| Formula | Space group | Theory | ΔEf [eV/atom] |
|---|---|---|---|
| rhombohedral Hf₃(BO₃)₄ | R-3, no. 148 | DFT-PBE | -2.78 |
| Pt2COCl4 | P-1 | r2SCAN+D4 | -0.65 |
| hexagonal ZrV₂ | P6₃/mmc, no. 194 | DFT-PBE | 0.03 |
| BaLa2Se4 | I-42d | DFT-r2SCAN | -2.36 |
| NaCaFeN2 | P212121 | DFT-r2SCAN | -0.42 |
| tetragonal Ta₃WTe₂ | P4mm, no. 99 | r2SCAN+rVV10 | -0.18 |
| triclinic CuMnF₄ | P-1, no. 2 | r2SCAN+U | -2.38 |
| Ti7Sb | Im-3m | DFT-PBE | -0.10 |